{"formula": "gaseous norbornadiene", "case": "name: bicyclo[2.2.1]hepta-2,5-diene", "xc": "binary-encounter-Bethe (BEB) theory on G0W0 levels//ωB97X-D3(BJ)", "remark": "not checked against measurements", "peak position of the electron-impact ionization cross section [eV]": 72}
{"formula": "NiAl", "sg": "Pm3̄m", "case": "Zr randomly substituted for Al, concentration 12% on the aluminum sublattice, 6.1 per 100 sites overall", "xc": "r²SCAN on PBEsol geometries", "approximate Ni share of the projected DOS at the Fermi level [%]": 85, "approximate Al share of the projected DOS at the Fermi level [%]": 7, "approximate Zr share of the projected DOS at the Fermi level [%]": 8}
{"formula": "AlN", "case": "complex of substitutional silicon on the aluminum site and substitutional titanium on the aluminum site, charge +1, spin 1/2, about C1 symmetry, nucleus: Al with 4 N at 1.88 to 1.90 Å, 3.02 Å from the atom with the most spin", "xc": "PBEsol on HSE06 geometries", "local spin population from Voronoi analysis [electrons]": 0.006}
{"formula": "Ti", "sg": "P63/mmc", "case": "Ir migration by the vacancy mechanism, on Ti's site, paired with a vacancy of Ti", "xc": "r²SCAN", "μ(Ir) at the transition state [Bohr magnetons]": 0, "defect relaxation volume in the saddle-point configuration [Å^3]": -12.8, "minimum Ir-Ti distance at the transition state [Å]": 2.38}
{"formula": "RuAl", "sg": "Pm3̄m", "case": "vacancy-assisted silicon migration, starting from Si_Ru + V_Ru, lowest-energy pair with Si moved to the Al site", "xc": "PBEsol on r²SCAN geometries", "remark": "not checked against measurements; activation energies built on it missed their lab check", "3D migration barrier [eV]": 2.11, "energy of the highest solute–vacancy exchange transition state above the lowest-energy solute–vacancy pair [eV]": 2.06}
{"formula": "H on O's site in a stack of amorphous HfO2 between TiN(001) electrodes", "case": "1.8 Å from the electrode's outer plane at interface 1, at a site bonded to 2 Hf + 1 Ti, 8.6×10¹³ per cm²", "xc": "r²SCAN", "remark": "one site in one model; not checked against measurements", "E_f at the electrode's EF (H₂ and O₂ molecule references) [eV]": 5.14}
{"formula": "bare tetragonal W2N(001), of the β-Mo2N type", "case": "ordered monolayer of the carboxylic acid C5H10O2 (R-COOH → RCOO* + ½ H2, R = butyl), 3.64 molecules per nm², 2 per cell", "xc": "BEEF-vdW on rev-vdW-DF2 geometries", "remark": "not checked against measurements", "bare-substrate work function [eV]": 4.18}
{"formula": "amorphous In-Ga-O with In:Ga = 2:1", "case": "O atom (bonded to 2 In and 1 Ga; 3.64 Å from the defect) at interstitial H (charge -1; as H on metal; nearest metals Ga at 1.7 Å, In at 2.2 Å, In at 2.8 Å, Ga at 2.9 Å and Ga at 3.1 Å)", "xc": "LAK on r²SCAN geometries", "remark": "such values missed their lab check; a learned potential made the glass; the structure isn't a minimum in HSE06; usually not the lowest form at this charge", "C_Q(¹⁷O) [MHz]": 3.86}
{"formula": "GaN", "case": "substitutional barium on the gallium site, in the q = -1 charge state", "xc": "r²SCAN + T-matrix", "remark": "not checked against measurements; the defect's scattering is probably a little low; a charged defect's resonance can depend on the cell's size", "frequency of the lowest phonon-scattering resonance, sharp or broad, determined from scattering phase shifts [THz]": 2.3}
{"formula": "amorphous mixed oxide of indium, gallium and zinc in the atomic proportions 3:2:1", "case": "O atom (bonded to 2 Ga and 1 Zn at 1.81 to 2.03 Å), undefected host, quenched structure no. 8", "xc": "HSE06 on r²SCAN geometries", "remark": "such values missed their lab check; a learned potential made the glass", "C_Q(¹⁷O) [MHz]": 5.47}
{"formula": "O dangling bond (backed by one Si) with added CH3 near the interface of SiO2 on Si(001) (model 2)", "case": "a-SiO₂ side of interface 2, d = 3.8 Å", "xc": "r²SCAN", "remark": "one site in one model; its depth differs with its charge; the site was built around H, so may be tight; a lower structure may be missing; not checked against measurements", "Eb (positive = bound) vs. free CH₃ radical, EF = E_VBM of Si [eV]": 2.80, "Eb (>0 bound, free CH₃ radical reference) at midgap EF of Si [eV]": 2.42, "binding energy relative to an isolated CH₃ radical (positive if bound), EF at the Si conduction-band minimum [eV]": 2.05}
{"formula": "ordered Mg₀.₅Zn₀.₅O", "sg": "Pmc2₁", "case": "substitutional bromine on the oxygen site, ordered alloy, Wyckoff position 2a, neighbors: 2 Mg + 2 Zn, mean distance 1.98 Å", "xc": "DD-RSH-CAM", "Br–Zn nearest-neighbour bond length for charge +1 [Å]": 2.45, "distance of the Br atom from the lattice site, charge +1 [Å]": 0.13}
{"formula": "H-terminated Si(110) (one H per surface Si) after addition of 0.8 HCl per nm²", "case": "recoil ejection of SiCl from the surface, SiCl group with 3 Si–Si bonds to the solid and its Si at 2.59 Å below the outermost atom, launched as a whole with 10.49 eV along the outward normal, 1.25 nm² surface cell, T = 0 K, single trajectory", "xc": "r²SCAN molecular dynamics", "z(9.31 fs) − z(0) for SiCl [Å]": 0.52, "z(19.17 fs) − z(0) for SiCl [Å]": 1.02, "z(31.51 fs) − z(0) for SiCl [Å]": 1.58, "z(43.43 fs) − z(0) for SiCl [Å]": 2.02, "z(61 fs) − z(0) for SiCl [Å]": 2.54, "z(83 fs) − z(0) for SiCl [Å]": 3.02}
{"formula": "alpha-Al2O3", "sg": "R-3c", "case": "C on Al's site next to Zn on Al's site, charge +1, spin 1/2, about C1 symmetry, nucleus: Al with 6 O at 1.83 to 1.99 Å, 1.83 Å from the atom with the most spin", "xc": "r²SCAN on HSE06 geometries", "quadrupole coupling constant CQ(²⁷Al) [MHz]": -3.61, "local spin population from Voronoi analysis [electrons]": -0.006}
{"formula": "amorphous In-Ga-O with In:Ga = 1:5", "case": "O atom (bonded to 3 Ga; 2.72 Å from the defect) at an O vacancy holding one H (charge +1; as H on metal; the missing O was bonded to 1 In and 2 Ga; nearest metals Ga at 1.7 Å, In at 2.2 Å, Ga at 2.8 Å, Ga at 3.0 Å and Ga at 3.3 Å)", "xc": "LAK on r²SCAN geometries", "remark": "such values missed their lab check; a learned potential made the glass; includes a lasting rearrangement of the glass", "C_Q(¹⁷O) [MHz]": 5.16}
{"formula": "the aqueous cleavage of the Sc-O bond of ScCl2(H2O)-OSc(OH)2(H2O) (a cluster model of Sc2O3) by HCl", "case": "3 further explicit waters, etchant at 1 mol/L, its parts already together, a path on which the metal first binds the new group", "xc": "PBE0-D3(BJ)/SMD//B3LYP-D4", "remark": "this method missed its lab check; the change with temperature is unreliable; the metal has fewer neighbors than in many solids, so may react far more easily than its film; the metal may hold too few waters; ωB97M-V's barriers on metals are below measured ones; forms with a further bridge, which can be much lower, were left out", "log₁₀(k_TST/s⁻¹) per bond (80 °C, [preassociated etchant] = 1 M)": 5.1}
{"formula": "ZnO", "case": "substitutional ruthenium on the zinc site, total magnetic moment 0 μB for q = +2 and 1 μB for q = +1, metastable configuration at q = +1", "xc": "r²SCAN", "remark": "a lower electronic state was found; such energies were too low in their lab check", "vertical absorption energy for exciting an electron from the defect at charge +1 to the conduction band [eV]": 1.21, "vertical emission energy for radiative hole capture at charge state +1 [eV]": 0.05}
{"formula": "SnS-type monolayer of Si₂STe (Si and S above, Si and Te below)", "case": "relaxed from a polar initial structure", "xc": "GGA-PBEsol", "remark": "not checked against measurements; another form is lower than the polar one", "Ev vs. top-surface vacuum level [eV]": -4.137, "CB edge position vs. top vacuum level [eV]": -3.707}
{"formula": "amorphous In-Zn oxide (In:Zn = 1:2)", "case": "Zn atom (bonded to 5 O; 3.92 Å from the defect) at interstitial H (charge -1; as H on metal; nearest metals Zn at 1.6 Å, In at 1.9 Å, Zn at 2.1 Å, Zn at 2.6 Å and Zn at 3.2 Å)", "xc": "r²SCAN", "remark": "such values missed their lab check; a learned potential made the glass; usually not the lowest form at this charge", "C_Q(⁶⁷Zn) [MHz]": -11.7, "asymmetry ηQ of the quadrupole coupling tensor": 0.48}
{"formula": "Ru(CO)₅(ads) → Ru(CO)₄(ads) + CO(ads) on O-covered Ru(0001), initial O coverage 10.1 atoms nm⁻²", "case": "slab cell with a surface area of 1.59 nm²", "xc": "r²SCAN+rVV10//rev-vdW-DF2", "remark": "the same calculation in rev-vdW-DF2 missed its lab check on clean surfaces' barriers; the top lies below the separated reactants or products", "TS energy vs. gas-phase reactant [eV]": -2.80, "change in transition-state energy from the clean surface, with both energies relative to the gas [eV]": 2.43}
{"formula": "reaction HF + SiH₃(OH) → SiH₂F(OH) + H₂ in aqueous solution", "case": "un-ionized molecules at 1 M in pure water, without explicit solvation", "xc": "ωB97M-V/SMD//B3LYP-D4", "remark": "checked against only a few measurements; the continuum hydrates HF too weakly", "ΔG_rxn at 25 °C [kJ mol⁻¹]": -118.0, "change in electronic energy on reaction [kJ mol⁻¹]": -114.9}
{"formula": "(010)-oriented β-Ga₂O₃ with a hydroxylated surface (terminal OH: 5.8 × 10¹⁴ cm⁻², bridging OH: 5.8 × 10¹⁴ cm⁻²)", "case": "C atom (in C2H3O2; bonded to 3 H and C) of the adsorbed product of the step OH* + AcOH → OAc* + H2O, 0.73 nm⁻² coverage", "xc": "r²SCAN ΔSCF on r²SCAN+rVV10 geometries", "remark": "its lab check passed, but had no case like this; the product may have lower forms", "C 1s core-level binding energy (CLBE, from the surface's pre-adsorption vacuum level, aligned to one measured peak) [eV]": 290.70}
{"formula": "bare (111)-oriented rhodium surface", "case": "Cl atom (bonded to P, and to Rh of the surface) of intact adsorbed PCl3, 1.01 nm⁻² coverage", "xc": "PBEsol ΔSCF on r²SCAN+rVV10 geometries", "remark": "not checked against measurements; at best metastable, as a reacted form is lower", "BE(Cl 2p3/2) + Φ(adsorbate-free surface) − BE(Cl 2p3/2, Cl bonded to P in PCl₃ gas) [eV]": -1.98}
{"formula": "amorphous Ga-Zn oxide (Ga:Zn = 1:1)", "case": "Zn atom (with a share of the trapped electrons; neighbours O at 1.90 and 2.09 Å; nearest metal Zn at 2.62 Å; 1.56 Å from the defect) at an O vacancy (charge 0; the missing O was bonded to 1 Ga and 3 Zn; nearest metals Zn at 1.6 Å, Zn at 1.6 Å, Zn at 1.9 Å, Ga at 2.2 Å and Ga at 3.2 Å)", "xc": "r²SCAN", "remark": "such values missed their lab check; a learned potential made the glass", "C_Q(⁶⁷Zn) [MHz]": 35.7, "asymmetry ηQ of the quadrupole coupling tensor": 0.80}
{"formula": "(0001)-oriented β-Si₃N₄ with 6.0 NH₂ and 6.0 NH surface species per nm²", "case": "band of the C-C stretch of CH bonded to two C and Ru (mixed with the bend of CH bonded to two C and Ru; the higher in wavenumber of 2 such; 2 modes per cell) at the reacting site after the step N-H* + RuCp2 → N-Ru(C5H5)* + CpH, 1.5 nm² per periodic cell", "xc": "GGA-PBEsol", "remark": "such values missed their lab check in r2SCAN+rVV10; the product may have lower forms", "harmonic freq. (intensity-weighted avg.) [cm-1]": 1351}
{"formula": "bare (0001)-oriented cobalt surface", "case": "ordered monolayer of the sulfonic acid C10H5F17O3S (R-SO3H → RSO3* + ½ H2, R = 1H,1H,2H,2H-perfluorodecyl)", "xc": "r²SCAN+rVV10 on rev-vdW-DF2 geometries", "remark": "this kind of calculation missed its lab check", "optimal packing density among 2.72, 3.17 and 3.81 (lowest energy per molecule) [molecules/nm²]": 3.81}
{"formula": "Mo(CO)₆ on bare, buckled-dimer Si₀.₅Ge₀.₅(100) with p(2×2) periodicity", "case": "adsorbed as the whole molecule, 0.82 per square nanometre", "xc": "r²SCAN+rVV10", "remark": "one random arrangement of the alloy; at best metastable, as a reacted form is lower in r2SCAN+rVV10", "q_ads (Bader, net) [e]": -0.09, "vacuum energy level shift on adsorption [eV]": -0.11}
{"formula": "amorphous In-Ga-O with In:Ga = 1:1", "case": "O atom (bonded to 2 In and 1 Ga; 3.14 Å from the defect) at an O vacancy with one H 3.7 Å away (charge -1; as H on metal; the missing O was bonded to 1 In and 2 Ga; the metals nearest to the vacant site are In at 1.5 Å, In at 2.0 Å, In at 2.4 Å, In at 3.3 Å and Ga at 3.3 Å)", "xc": "HSE06 on r²SCAN geometries", "remark": "such values missed their lab check; a learned potential made the glass; it may ionize in a larger cell; metals trap two of the electrons, and in HSE06 such forms are almost never as stable as charge +1", "C_Q(¹⁷O) [MHz]": 5.64}
{"formula": "aqueous cleavage of the Si-O bond of Si(C₂H₅)(OH)₂-OSiH₃ (a cluster model of a low-k film or a silane's monolayer) by water (helped by H₃PO₄)", "case": "3 extra explicit H2O, [etchant] = 1 M, associative pathway", "xc": "ωB97M-V/C-PCM//B3LYP-D4", "remark": "this method missed its lab check", "relative Gibbs energy of the post-reaction complex (25 °C, separated reactants as zero) [kJ mol⁻¹]": 35.9}
{"formula": "gaseous Si(OMe)4", "case": "name: tetramethoxysilane", "xc": "binary-encounter-Bethe (BEB) theory on G0W0 levels//ωB97X-D3(BJ)", "remark": "not checked against measurements", "electron-impact total ionization cross section (TICS) at 100 eV [Å²]": 21.3, "electron-impact total ionization cross section (TICS) at 200 eV [Å²]": 17.5, "electron-impact total ionization cross section (TICS) at 500 eV [Å²]": 10.6, "electron-impact total ionization cross section (TICS) at 1000 eV [Å²]": 6.48}
{"formula": "amorphous In-Zn-O with In:Zn = 1:1", "case": "O atom (bonded to 1 In and 2 Zn; 2.88 Å from the defect) at an O vacancy (charge +2; the missing O was bonded to 2 In and 2 Zn; nearest metals Zn at 2.4 Å, In at 2.5 Å, Zn at 2.7 Å, In at 2.8 Å and Zn at 2.9 Å)", "xc": "r²SCAN", "remark": "such values missed their lab check; a learned potential made the glass", "C_Q(¹⁷O) [MHz]": 3.31, "asymmetry ηQ of the quadrupole coupling tensor": 0.65}
{"formula": "the reaction Ti(CH3)Cl3* → TiCl3* + CH3* on Si-terminated C54-TiSi2(111) precovered with 17.6 Ti per nm²", "case": "1.36 nm² cell", "xc": "rev-vdW-DF2", "remark": "this method missed its lab check on clean surfaces' barriers; the clean surface's value is doubtful", "change in transition-state energy from the clean surface, with both energies relative to the gas [eV]": -3.84}